First-principles data

- O vacancy near the interface of amorphous Al2O3 on one-layer WSe2, 5.8 Å into the amorphous Al2O3 from interface 1, at a site bonded to 4 Al: HISS (remark: one site in one model; one charge is only metastable; an unsure charge correction; a lower structure may be missing; the same calculation in HSE06 missed its lab check) Fermi level at the +2/+1 charge-state crossover, relative to the monolayer WSe2 VBM 2.94 eV, Fermi level at the +2/0 charge-state crossover, relative to the monolayer WSe2 VBM 2.22 eV